DFT results

Al2 La1 O6 Y1 [I-42m, No. 121], -1.5% biaxial strain in the (001) plane
functional: PBE
lattice parameter a: 5.238 Å
unit-cell edge length c: 7.690 Å
ρ_calc: 5.948 g/cm^3
mean distance to the closest neighbouring atom: 2.004 Å
d_min(Y–first shell): 2.348 Å
maximum first-shell Y–neighbour separation r_max: 2.348 Å

Pr2Fe3B4C2 [C2/c]
functional: PBE
lattice parameter a: 6.241 Å
lattice parameter b: 10.15 Å
unit-cell edge length c: 7.566 Å
conventional unit-cell parameter β: 90.20 °